α-cristobalite SiO2(101) surface with 4.9 single silanol groups per nm², band of the N-H stretch of hydrogen-bonded NH2 bonded to Mo (one mode per cell) at the reacting site after the step O-MoOCl3* + NH3 → O-MoOCl2(NH2)* + HCl (earlier: MoOCl4 binds at O-H and loses Cl as HCl), 1.6 nm² cell; r2SCAN+rVV10 (remark: the product may have lower forms); mean bond length ⟨r⟩ of the stretching bonds: 1.026 angstrom; Cartesian spring constant between the bonded atoms along the internuclear axis: 36.3 eV/Å²; hydrogen-bonded H···O separation: 1.86 angstrom